When Bi₂Ni₂LaBa (P3̄m1) is calculated with SevenNet-l3i5 (machine-learned potential), the G_Hill is 16.39 GPa, the E_Hill is 44.63 GPa, the second-order elastic constant C11 is 94.45 GPa, the second-order elastic constant C12 is 65.14 GPa, the second-order elastic constant C13 is 34.18 GPa and the second-order elastic constant C33 is 58.98 GPa.